Simulation summary

Q: What does r²SCAN give for the (100) G-type praseodymium disilicate surface (remark: 4f levels left out)?
A: The ionization energy is 5.33 eV.

Task: estimate the r²SCAN result for the (100) Zr8Ta3SbO26 surface [P1].
Answer: surface energy 1.20 J/m²

Q: What does r²SCAN give for La2Rh5PdB4 [Pmmm]?
A: The shear modulus is 99 GPa and the Young's modulus is 256 GPa.

Task: estimate the r²SCAN result for HfAl2Si [I4/mmm].
Answer: root-mean-square Fermi velocity 6.92 10⁵ m/s, plasma frequency along a 5.02 eV, plasma frequency along b 5.02 eV and plasma frequency along c 5.78 eV

Task: estimate the r2SCANh result for Ni4ScIn6SnO16 [P2/m].
Answer: density 6.47 g/cm³ and energy above competing phases 74 meV/atom

Task: estimate the r²SCAN result for the (215) Ta3Mo4Re2Fe surface [P4/mmm].
Answer: surface energy 3.26 J/m²

Q: What does r2SCAN+rVV10 give for ZrNi2Be3 [P6/mmm] (remark: the magnetic order is undecided)?
A: The largest atomic moment is 0.08 μB, the magnetisation is 0.06 T, the size of the spin polarisation at Fermi level is 17 % and the lead of parallel spins over the best other order is 2 meV per magnetic atom.

Q: What does r2SCAN+rVV10 give for the (203) surface of Ba6SrBi3F8 [P4mm] (remark: perhaps lowered by a distortion)?
A: The surface energy is 0.62 J/m².

Task: estimate the Boltzmann equation in the hybrid HSE06, with S's mass set to 72.6 result for ZnGe8S [Imm2] (temperature: 300, mass of: S, mass: 72.6).
Answer: mean lattice thermal conductivity at 300 K by the Boltzmann equation in HSE06, with one element's mass changed 15.38 W/(m K), mean lattice thermal conductivity with one isotope of each element at 300 K by the Boltzmann equation in HSE06, with one element's mass changed 16.44 W/(m K), mean width of the phonons, as a share of their frequency, at 300 K by the Boltzmann equation in HSE06, with one element's mass changed 0.69 %, share of the lattice thermal conductivity that is tunnelling between modes at 300 K by the Boltzmann equation in HSE06, with one element's mass changed 3.73 %, share of the heat-carrying phonons' scattering that is by four-phonon collisions at 300 K by the Boltzmann equation in HSE06, with one element's mass changed 8.5 % and free path beyond which half of the heat is carried at 300 K by the Boltzmann equation in HSE06, with one element's mass changed 122.5 nm

Task: estimate the HSE result for Al2CTe [I-42d].
Answer: theoretical band gap 1.37 eV

Task: estimate the r²SCAN result for LuYO2S [P3m1].
Answer: magnetic moment 0.00 μB per atom

Task: estimate the harmonic phonons in HSE06 (as a correction to r2SCAN's) result for HfV2O7 [Pa-3] (element: V).
Answer: lowest optical phonon at Γ (negative if imaginary) by HSE06 51 cm⁻¹, highest phonon at Γ without the LO shift by HSE06 1078 cm⁻¹, lowest phonon among the waves that double the cell (negative if imaginary) by HSE06 38 cm⁻¹, most imaginary phonon (negative, or 0 if there is none) by HSE06 0 cm⁻¹, top of the phonon spectrum by HSE06 1080 cm⁻¹ and mean phonon frequency by HSE06 396 cm⁻¹

Task: estimate the r2SCAN+U result for Ac2Cu2O5 [Pbam].
Answer: free path beyond which half of the heat is carried at 300 K by the Boltzmann equation in r2SCAN+U 7.9 nm and share of the heat-carrying phonons' scattering that is by four-phonon collisions at 300 K by the Boltzmann equation in r2SCAN+U 12.7 %

Task: estimate the r2SCAN+rVV10 result for Hf2O3Se [P21].
Answer: density 9.22 g/cm³, energy above competing phases 165 meV/atom and cohesive energy 7.22 eV/atom

Q: What does r²SCAN give for Li2Pt3P [P4132]?
A: The formation energy is -0.76 eV per atom.

Task: estimate the r²SCAN result for PdH4 [I4/mmm].
Answer: density 5.38 g/cm³, energy above competing phases 475 meV/atom, cohesive energy 2.25 eV/atom and states at Fermi level 0.11 per eV per atom

Task: estimate the r²SCAN result for Rh4BeSi2 [Pnma].
Answer: volume 12.3 Å³ per atom

Q: What does GGA-PBEsol give for RaThHg2Pb2 [P-6m2]?
A: The volume is 31.9 Å³ per atom.

Q: What does r2SCAN's bands fitted to HSE06's (with spin-orbit coupling) give for silver bismuth selenide [Fd-3m] (temperature: 600, bands: hse06, carriers: electrons, doping: 19)?
A: The band gap of the bands used, in HSE06 with spin-orbit coupling is 0.65 eV.

Q: What does r²SCAN give for the (110) surface of HfGeBr4Cl2 [P1]?
A: The surface energy is 0.10 J/m².

Q: What does r²SCAN give for In7Te [Fm-3m]?
A: The magnetic moment is 0.00 μB per atom.

Task: estimate the r²SCAN result for Ag2MgSnTe4 [I-4] (temperature: 900, carriers: electrons, doping: 19).
Answer: ratio of the best axis's peak power factor with electrons at 900 K by AMSET to the worst axis's at that doping 1.9, peak figure of merit with electrons at 900 K for an assumed lattice 0.72, electrons' deformation potential 3.9 eV and electronic permittivity, as AMSET was given it 9.4

Q: What does HSE give for LiPtRhO4 [Imma]?
A: The theoretical band gap is 2.82 eV.

Task: estimate the r2SCAN+D4 result for As2Te2Se [P21/c].
Answer: shear modulus 13 GPa and Young's modulus 30 GPa

Task: estimate the HSE result for AuSbS2 [C2/c].
Answer: theoretical band gap 2.10 eV

Q: What does r²SCAN give for Re8BC [P-6m2]?
A: The bulk modulus is 392 GPa.

Q: What does r2SCAN's bands fitted to HSE06's (with spin-orbit coupling) give for BaAgScTe3 [Pnma] (temperature: 600, bands: hse06, carriers: electrons, doping: 19)?
A: The band gap of the bands used, in HSE06 with spin-orbit coupling is 0.91 eV.

Task: estimate the r²SCAN result for MgPdCuBi [F-43m].
Answer: density 9.27 g/cm³, energy above competing phases 244 meV/atom, cohesive energy 3.12 eV/atom and states at Fermi level 0.306 per eV per atom

Q: What does r²SCAN give for InBr3 [R-3m]?
A: The magnetic moment is 0.00 μB per atom.

Q: What does Boltzmann equation in PET-MAD, on a structure that the potential relaxed and DFT didn't give for Ti2Nb3Ir4AuGe5 [I-4m2] (temperature: 300)?
A: The mean lattice thermal conductivity at 300 K by the Boltzmann equation in a learned potential is 13.77 W/(m K), the lattice thermal conductivity in its best direction at 300 K by the Boltzmann equation in a learned potential is 15.79 W/(m K), the lattice thermal conductivity in its worst direction at 300 K by the Boltzmann equation in a learned potential is 9.74 W/(m K), the ratio of the best direction's lattice thermal conductivity to the worst's at 300 K by the Boltzmann equation in a learned potential is 1.62, the mean lattice thermal conductivity with one isotope of each element at 300 K by the Boltzmann equation in a learned potential is 14.24 W/(m K) and the mean width of the phonons, as a share of their frequency, at 300 K by the Boltzmann equation in a learned potential is 0.35 %.

Q: What does HSE give for IrPtP4 [P21/c]?
A: The theoretical least direct gap is 1.31 eV and the theoretical band gap with spin-orbit coupling is 0.96 eV.

Q: What does r2SCAN+rVV10 give for TlHoSe2 [R-3m]?
A: The density is 7.75 g/cm³ and the energy above competing phases is -56 meV/atom.
Experimentally, TlHoSe2 (monoclinic) has a density of 7.4 g/cm³ (X-ray).